In2O3 in the amorphous phase, In atom (bonded to 5 O at 2.10 to 2.18 Å), defect-free, quenched sample 4 by r²SCAN (remark: such values missed their lab check, which had only other elements; a learned potential made the glass; the sign means little, as η is near 1) -> ¹¹⁵In NMR quadrupolar coupling parameter C_Q 170 MHz, EFG tensor asymmetry 0.96
amorphous In-Zn oxide (In:Zn = 5:1), In atom (bonded to 6 O at 2.12 to 2.41 Å), defect-free, quenched sample 1 by r²SCAN (remark: such values missed their lab check, which had only other elements; a learned potential made the glass) -> ¹¹⁵In NMR quadrupolar coupling parameter C_Q -217 MHz, EFG tensor asymmetry 0.71
a-InGaZnO4 (cooling rate 3 K/ps), In atom (bonded to 5 O at 2.08 to 2.28 Å), defect-free, quenched sample 8 by r²SCAN (remark: such values missed their lab check, which had only other elements; a learned potential made the glass) -> ¹¹⁵In NMR quadrupolar coupling parameter C_Q -140 MHz, EFG tensor asymmetry 0.55
amorphous In-Ga-Zn oxide (In:Ga:Zn = 10:1:1), In atom (bonded to 5 O; 3.42 Å from the defect) at interstitial H (charge -1; as a hydroxyl; nearest metals Zn at 2.5 Å, In at 2.6 Å, In at 2.7 Å, In at 3.4 Å and In at 3.6 Å) by LAK on r²SCAN geometries (remark: such values missed their lab check, which had only other elements; a learned potential made the glass; it may ionize in a larger cell; metals trap two of the electrons, and in HSE06 such forms are almost never as stable as charge +1; includes a lasting rearrangement of the glass; the sign means little, as η is near 1) -> ¹¹⁵In NMR quadrupolar coupling parameter C_Q 257 MHz
amorphous indium gallium zinc oxide with an atomic ratio of In:Ga:Zn = 4:1:1, In atom (bonded to 6 O at 2.13 to 2.41 Å), defect-free, quenched sample 1 by r²SCAN (remark: such values missed their lab check, which had only other elements; a learned potential made the glass; the sign means little, as η is near 1) -> ¹¹⁵In NMR quadrupolar coupling parameter C_Q 146 MHz, EFG tensor asymmetry 0.95
amorphous In-Zn mixed oxide with a molar In-to-Zn ratio of 1:1, In atom (with a share of the trapped electrons; neighbours O at 2.10, 2.20, 2.27 and 2.43 Å; nearest metal Zn at 2.65 Å; 2.84 Å from the defect) at interstitial H (charge -1; as a hydroxyl; nearest metals Zn at 2.3 Å, In at 2.5 Å, In at 2.6 Å, In at 2.8 Å and In at 2.8 Å) by HSE06 on r²SCAN geometries (remark: such values missed their lab check, which had only other elements; a learned potential made the glass; metals trap two of the electrons, and in HSE06 such forms are almost never as stable as charge +1; includes a lasting rearrangement of the glass) -> ¹¹⁵In NMR quadrupolar coupling parameter C_Q -381 MHz, EFG tensor asymmetry 0.40
amorphous In-Ga-Zn oxide (In:Ga:Zn = 2:2:1), In atom (bonded to 4 O; 3.69 Å from the defect) at interstitial H (charge -1; as H on metal; nearest metals In at 1.9 Å, In at 1.9 Å, Zn at 3.0 Å, Ga at 3.3 Å and In at 3.4 Å) by HSE06 on r²SCAN geometries (remark: such values missed their lab check, which had only other elements; a learned potential made the glass; usually not the lowest form at this charge) -> ¹¹⁵In NMR quadrupolar coupling parameter C_Q -301 MHz
amorphous In-Ga mixed oxide with a molar In-to-Ga ratio of 1:1, In atom (bonded to 6 O; 2.76 Å from the defect) at interstitial H (charge +1; as a hydroxyl; nearest metals Ga at 2.4 Å, In at 2.7 Å, In at 2.8 Å, Ga at 3.1 Å and Ga at 3.3 Å) by LAK on r²SCAN geometries (remark: such values missed their lab check, which had only other elements; a learned potential made the glass) -> ¹¹⁵In NMR quadrupolar coupling parameter C_Q -58 MHz
amorphous In-Ga mixed oxide with a molar In-to-Ga ratio of 3:1, In atom (bonded to 6 O; 3.72 Å from the defect) at interstitial H (charge +1; as a hydroxyl; nearest metals In at 2.6 Å, In at 2.6 Å, Ga at 2.8 Å, In at 2.8 Å and In at 3.2 Å) by r²SCAN (remark: such values missed their lab check, which had only other elements; a learned potential made the glass; includes a lasting rearrangement of the glass; the sign means little, as η is near 1) -> ¹¹⁵In NMR quadrupolar coupling parameter C_Q 112 MHz, EFG tensor asymmetry 0.94
amorphous indium gallium zinc oxide with an atomic ratio of In:Ga:Zn = 3:1:2, In atom (bonded to 4 O and 1 H; to 5 O without the defect; 1.83 Å from the defect) at interstitial H (charge -1; as H on metal; nearest metals Ga at 1.8 Å, In at 1.8 Å, Zn at 2.9 Å, In at 3.0 Å and In at 3.3 Å) by HSE06 on r²SCAN geometries (remark: such values missed their lab check, which had only other elements; a learned potential made the glass; usually not the lowest form at this charge) -> ¹¹⁵In NMR quadrupolar coupling parameter C_Q -279 MHz
amorphous indium gallium zinc oxide with an atomic ratio of In:Ga:Zn = 1:1:2, In atom (bonded to 5 O and 1 H; to 5 O without the defect; 2.42 Å from the defect) at interstitial H (charge -1; as H on metal; nearest metals Ga at 1.6 Å, Ga at 2.4 Å, In at 2.4 Å, Zn at 2.5 Å and Zn at 3.2 Å) by HSE06 on r²SCAN geometries (remark: such values missed their lab check, which had only other elements; a learned potential made the glass; usually not the lowest form at this charge; the sign means little, as η is near 1) -> ¹¹⁵In NMR quadrupolar coupling parameter C_Q 226 MHz
amorphous indium gallium zinc oxide with an atomic ratio of In:Ga:Zn = 5:1:3, In atom (bonded to 6 O; 3.71 Å from the defect) at an O vacancy holding two H (charge +2; as one H on metal and a hydroxyl; the missing O was bonded to 3 In and 1 Zn; nearest metals In at 2.1 Å, In at 2.1 Å, In at 2.6 Å, Zn at 2.7 Å and In at 3.6 Å) by LAK on r²SCAN geometries (remark: such values missed their lab check, which had only other elements; a learned potential made the glass; includes a lasting rearrangement of the glass) -> ¹¹⁵In NMR quadrupolar coupling parameter C_Q 104 MHz
amorphous indium gallium zinc oxide with an atomic ratio of In:Ga:Zn = 5:1:6, In atom (bonded to 6 O; 3.15 Å from the defect) at interstitial H (charge +1; as a hydroxyl; nearest metals Zn at 2.3 Å, In at 2.4 Å, In at 2.5 Å, Zn at 2.6 Å and In at 3.0 Å) by r²SCAN (remark: such values missed their lab check, which had only other elements; a learned potential made the glass) -> ¹¹⁵In NMR quadrupolar coupling parameter C_Q -150 MHz, EFG tensor asymmetry 0.62
amorphous indium gallium zinc oxide with an atomic ratio of In:Ga:Zn = 2:1:1, In atom (bonded to 5 O; 3.68 Å from the defect) at interstitial H (charge -1; as H on metal; nearest metals Ga at 1.9 Å, In at 2.0 Å, Zn at 2.5 Å, In at 3.0 Å and In at 3.1 Å) by LAK on r²SCAN geometries (remark: such values missed their lab check, which had only other elements; a learned potential made the glass; usually not the lowest form at this charge) -> ¹¹⁵In NMR quadrupolar coupling parameter C_Q -110 MHz
amorphous In-Ga-Zn oxide (In:Ga:Zn = 2:1:2), In atom (bonded to 5 O at 2.09 to 2.18 Å) (the higher in coupling of 2 such), defect-free, quenched sample 3 by LAK on r²SCAN geometries (remark: such values missed their lab check, which had only other elements; a learned potential made the glass) -> ¹¹⁵In NMR quadrupolar coupling parameter C_Q 292 MHz
amorphous In-Ga-Zn oxide (In:Ga:Zn = 4:2:3), In atom (bonded to 6 O at 2.08 to 2.37 Å), defect-free, quenched sample 3 by HSE06 on r²SCAN geometries (remark: such values missed their lab check, which had only other elements; a learned potential made the glass) -> ¹¹⁵In NMR quadrupolar coupling parameter C_Q -189 MHz
amorphous In-Ga mixed oxide with a molar In-to-Ga ratio of 2:1, In atom (bonded to 6 O; to 7 O without the defect; 2.64 Å from the defect) at an O vacancy (charge 0; the missing O was bonded to 4 In; nearest metals In at 1.9 Å, In at 2.1 Å, In at 2.2 Å, In at 2.6 Å and In at 3.6 Å) by HSE06 on r²SCAN geometries (remark: such values missed their lab check, which had only other elements; a learned potential made the glass; it may ionize in a larger cell) -> ¹¹⁵In NMR quadrupolar coupling parameter C_Q -241 MHz
amorphous indium gallium zinc oxide with an atomic ratio of In:Ga:Zn = 3:1:1, In atom (bonded to 5 O at 2.12 to 2.26 Å), defect-free, quenched sample 3 by r²SCAN with semicore states (remark: such values missed their lab check, which had only other elements; a learned potential made the glass) -> ¹¹⁵In NMR quadrupolar coupling parameter C_Q 179 MHz
amorphous indium gallium zinc oxide with an atomic ratio of In:Ga:Zn = 3:2:1, In atom (bonded to 6 O at 2.08 to 2.46 Å), defect-free, quenched sample 1 by r²SCAN (remark: such values missed their lab check, which had only other elements; a learned potential made the glass) -> ¹¹⁵In NMR quadrupolar coupling parameter C_Q 259 MHz, EFG tensor asymmetry 0.17